{"compound": "Cs2ZnPb", "space_group": "P42/m", "system": "(103) surface", "method": "r²SCAN", "remark": "may be polar", "surface energy [J/m^2]": 0.26}